| Formula | Space group | Case | Theory | Remark | Result |
|---|---|---|---|---|---|
| In3P2As | I-4m2 | - | HSE06@PBE | - | calculated smallest direct gap 1.090 eV |
| CoWP | Pnma | +0.5% uniaxial strain along [010] | CHGNet 0.3.0 (machine-learned potential) | doubtful: it relaxed to a cell whose proportions differ from the given one's by over 8% | volume 12.3 Å³ per atom |